Computed values

| formula | system | functional | remark | result |
|---|---|---|---|---|
| InGaZnO4 (R3m) with Al on 4% of the In sites (4.9×10²⁰ cm⁻³) | crystal with Ga and Zn in separate layers, periodic array of neutral dopants, at the undoped r2SCAN lattice, no spin-orbit coupling | r²SCAN | not checked against measurements | number of free charge carriers in the host bands per impurity atom 0.00 |
| amorphous InGaZnO4 cooled from the melt at 270 K/ps | Zn atom (bonded to 4 O at 1.95 to 2.02 Å), defect-free, melt-quenched sample 3 | r²SCAN | such values missed their lab check; a learned potential made the glass | zinc-67 quadrupolar coupling C_Q -21.2 MHz; quadrupole asymmetry parameter η 0.53 |
| free-standing rock-salt (Fm-3m) ZnO(100) slab with 4 cation layers | zero adsorbate coverage | one-shot HSE06 on r²SCAN+rVV10 orbitals and geometries | this method missed its lab check; the k-mesh can miss a band edge | ionisation potential from the bulk valence band maximum averaged over the two faces 6.30 eV |
| β-Si3N4(0001) with 6.0 NH2 and 6.0 NH per nm² | band of the rock of CH2 bonded to C and Si (mixed with the rock of CH3 bonded to C; the higher in wavenumber of 2 such; one mode per cell) at the reacting site after the step N-H* + Si(nPr)Cl3 → N-Si(nPr)Cl2* + HCl, 1.5 nm² cell | rev-vdW-DF2 | not checked against measurements; the product may have lower forms | infrared intensity I⊥ (per cell, field perpendicular to the surface plane) 0.2 km/mol |
| amorphous SiO2 with 4.1 OH per nm² | reaction O-H* + Hf(NMe2)4 → O-Hf(NMe2)3* + HNMe2 (Hf(NMe2)4 = tetrakis(dimethylamido)hafnium) at a full inhibitor layer of methanesulfonic acid (bound by MeSO3H + OH* → CH3SO3* + H2O; 3.4 per nm²), less one molecule per cell,, 1.45 nm² cell | r²SCAN+rVV10 | not checked against measurements; one patch of a glass that a learned potential made; the slab has a lower form | reaction energy to the adsorbed products, relative to the separated reactants -1.11 eV; reaction energy between isolated reactants and isolated products -0.60 eV |
| bare copper(110) | reaction aniline → C6H6N* + H* (by C-H scission), 1.08 nm² of surface per supercell | optB88-vdW//r²SCAN+rVV10 | not checked against measurements | reaction energy to the adsorbed products, relative to the separated reactants -0.59 eV |
| 4H-SiC | Sb incorporated on the C sublattice (SbC), 4H polytype, C(h) site, q = +1, no phonon-carrier scattering, directionally averaged | r²SCAN + T-matrix and Boltzmann transport | this method missed its lab check on dopants that give free carriers; the defect's scattering is probably a little low; rough, as it's largely extrapolated to long waves | lattice part of the thermal conductivity at room temperature with 1 × 10²¹ defects per cm³ 48.0 W/m·K |
| threefold-coordinated Si with two C and one N neighbours and an unpaired dangling bond, near the nitrided SiO₂/4H-SiC(112̄0) interface | 0.6 Å into the 4H-SiC from interface 1, total charge 0, reaction: Si-H + HF → Si-F + H2 | r²SCAN+rVV10 | one path at one site in one model; not checked against measurements | ETS − EIS 1.20 eV |